Calculated properties

gaseous [TaF5]2, name: tantalum pentafluoride dimer | G0W0@ωB97X-D3(BJ)//ωB97X-D3(BJ) (remark: not checked against measurements) | EB of occupied level 13 (numbered from the HOMO, degenerate levels grouped) 37.6 eV | EB of occupied level 14 (numbered from the HOMO, degenerate levels grouped) 38.7 eV